Computed values

When La2O7Zr2 in C2/m ((001) in-plane biaxial strain of +3%) is calculated with rSCAN, the calculated band gap Eg is 4.5 eV.
We ran HSE06 on ScZr5 in Cm (pressurized to 1 GPa) and found that its calculated band gap Eg is 0.0 eV.
When HfO4Si in F-43m is calculated with DSH, the calculated band gap Eg is 9.4 eV. In experiments on HfO4Si (amorphous), the band gap is 6.0 eV.
When ordered Si0.5Ge0.5 in P-3m1 is calculated with M06-SX, the calculated band gap Eg is 1.0 eV. In the lab, Si0.5Ge0.5 (alloy, amorphous) shows an optical gap of 1.43 eV (film, hydrogenated a-Si,Ge:H, about 50 at.% Ge, magnetron sputtered, Tauc plot).
We ran HSE03 on Ni5GaP in P4/mmm and found that its calculated band gap Eg is 0.0 eV.
We ran HSE06 on AuCo2CuPt4 in P4mm ((110) in-plane biaxial strain of +3%) and found that its calculated band gap Eg is 0.0 eV.
When BaCs2IrO4 in I-4m2 is calculated with r2SCAN0 (remark: not the ground state), the calculated band gap Eg is 3.5 eV.
When B19 AuTi in Pmma (-0.75% [010] uniaxial strain) is calculated with PBEsol+DMFT, the calculated band gap Eg is 0.0 eV.